Calculated properties

- diamond cubic Si, defect pair of substitutional B and substitutional N (B_Si–N_Si), charge state -1, C_3v symmetry: DFT-r2SCAN average distance between the defect N and its 3 neighbouring Si atoms in a supercell of 64 lattice sites sampled at a single k-point 1.847 Å, average distance between the defect B and its 3 neighbouring Si atoms in a supercell of 64 lattice sites sampled at a single k-point 2.018 Å, total magnetic moment (spin contribution) 1 Bohr magnetons